Simulation summary

r²SCAN predicts that In migration by the interstitial mechanism in wurtzite BeO in P63mc (path: the lowest for long-range travel, charge +1) (remark: not checked against measurements) has a migration energy ΔE_m of 2.41 eV. r²SCAN predicts that an O atom (bonded to 4 In at 2.08 to 2.24 Å) in amorphous In-Ga oxide (In:Ga = 2:1) (defect-free, quenched sample 3) (remark: such values missed their lab check; a learned potential made the glass) has an electric quadrupole coupling constant C_Q of the O-17 nucleus of 2.33 MHz and a quadrupolar asymmetry parameter η_Q of 0.28. HSE06 on r2SCAN geometries predicts that an In atom (bonded to 6 O at 2.07 to 2.37 Å) in amorphous In-Ga-O with In:Ga = 3:1 (no defects, quench #7) (remark: such values missed their lab check, which had only other elements; a learned potential made the glass) has a C_Q(¹¹⁵In) of -207 MHz. transition-state theory on HSE06-D3(BJ)//r2SCAN+rVV10 gives the etch step *HfF5 + HF(g) → *HfF5-F + H (on 1 O) (HF splitting its H-F bond) on amorphous HfO2 with 6.7 F per nm² (at a site where one Hf atom starts bonded to F at 1.89, F at 2.06, F at 2.09, F at 2.15, F at 2.16, O at 1.96 Å, 1.19 nm² cell) (remark: not checked against measurements; one patch of a glass that a learned potential made; one site of one small amorphous model; the surface is metastable, as it has a lower form) a log10 r (r in s⁻¹ per free site) from the gas phase at 1 Torr, 25 °C of 5.0, a log10 r (r in s⁻¹ per free site) from the gas phase at 1 Torr, 250 °C of 3.8, a log10 r (r in s⁻¹ per free site) from the gas phase at 1 Torr, 600 °C of 3.2, a lg(k/s⁻¹) at 25 °C, reactant already adsorbed of 8.6, a lg(k/s⁻¹) at 250 °C, reactant already adsorbed of 10.1 and a lg(k/s⁻¹) at 600 °C, reactant already adsorbed of 10.9. PBEsol on HSE06 geometries gives Ag on Ga's site in beta-Ga2O3 in C2/m (charge -1, spin 1/2, on the Ga site with 6 O at a mean 2.00 Å, about C1 symmetry, nucleus: O with 3 Ga at 1.85 to 2.07 Å and 1 Ag at 2.14 Å, 2.14 Å from the atom with the most spin) a ¹⁷O hyperfine coupling (A_xx + A_yy + A_zz)/3 of -46.8 MHz, a uniaxial hyperfine constant b of the oxygen-17 nucleus (A∥ = a + 2b) of -22.2 MHz, a ¹⁷O nuclear quadrupole coupling e²Qq/h of -2.02 MHz and a Voronoi atomic spin population ρ of 0.138 electrons. PBEsol ΔSCF on r2SCAN+rVV10 geometries gives a Ru atom (bonded to 4 C, and to 4 W of the surface) of intact adsorbed (benzene)(1,3-cyclohexadiene)ruthenium on bare W(110) (coverage 0.88 per nm²) (remark: not checked against measurements; partly dissociated, with a bond stretched by over 18%; less sure for a transition metal in a compound) a core-level Ru 3d5/2 binding-energy shift (relative to Ru bonded to 10 C in gaseous Ru(C6H6)(chd), after adding the adsorbate-free surface's work function) of -0.91 eV. binary-encounter-Bethe (BEB) theory on G0W0 levels//ωB97X-D3(BJ) predicts that gaseous ZrH2Cl (name: chlorodihydridozirconium) (remark: not checked against measurements; a structure keeps a stray imaginary mode) has a total electron ionization cross section at 50 eV of 9.57 Å², a total electron ionization cross section at 70 eV of 9.70 Å², a total electron ionization cross section at 100 eV of 9.14 Å², a total electron ionization cross section at 200 eV of 6.94 Å², a total electron ionization cross section at 500 eV of 3.95 Å² and a total electron ionization cross section at 1000 eV of 2.36 Å². HSE06 on r2SCAN geometries gives a recoiling O atom in InGaZnO4 (layered, Ga/Zn-ordered structure, axes b < a < c, bonded to 3 In and 1 Zn, 182-atom cell at 0 K, kicked along [-0.12 -1 0.98], 48° from pointing at a bonded neighbour, on a line that passes 0.6 Å from the Ga atom 4.5 Å ahead, one trajectory after a recoil of 15.7 eV) (remark: not checked against measurements) an excess energy of the relaxed damaged cell over the undamaged cell of 6.07 eV. HSE predicts that the Fe_Ge defect in rutile GeO₂ (charge +1, spin 3/2, about D2h symmetry, nucleus: Fe with 6 O at 1.84 to 1.88 Å, part of the defect and with the most spin) (remark: transition-metal guests' couplings missed their lab check; the orbital term is left out, and may be large) has a ⁵⁷Fe principal HFCC (least of the three by magnitude) of -12.5 MHz, an intermediate-magnitude eigenvalue of the iron-57 hyperfine A-tensor of -14.8 MHz, a principal ⁵⁷Fe hyperfine coupling constant of largest magnitude of -15.6 MHz and a core polarisation contribution to the ⁵⁷Fe Fermi contact coupling of -32.8 MHz. rev-vdW-DF2//r2SCAN+rVV10 gives SiH3(NMe2) adsorbed on Ge(111), with one Cl on each top Ge atom (adsorbed as the whole molecule, 0.80 per square nanometre) (remark: not checked against measurements) an electronic adsorption energy ΔE_ads, exothermic negative of -0.38 eV. PBEsol ΔSCF on r2SCAN+rVV10 geometries gives a C atom (bonded to 3 H and C; one of 3 alike) of intact adsorbed dicobalt hexacarbonyl tert-butylacetylene on clean Ir(111) surface (at a coverage of 0.63/nm²) (remark: not checked against measurements; partly dissociated, with a bond stretched by over 18%; at best metastable, as a reacted form is lower) a core-level C 1s binding-energy shift (relative to C bonded to 3 H and C in gaseous CCTBA, after adding the adsorbate-free surface's work function) of -1.43 eV. LAK on r2SCAN geometries gives Si-site-doped SiGe (F-43m) with 3.7×10²⁰ Cd atoms per cm³ (1.56% of that sublattice) (ordered alloy, periodic dopants in charge state q = 0, undoped lattice parameters from r2SCAN, w/o SOC) (remark: not checked against measurements; its carriers are neither clearly free nor bound) a change in CBM energy due to doping, with the host atom cores as reference of 0.033 eV, a Bloch spectral weight of the CB edge of 98 %, a Cd contribution to the conduction band minimum of 0.4 % and an exchange splitting of the conduction band minimum (minority minus majority spin) of 0.007 eV.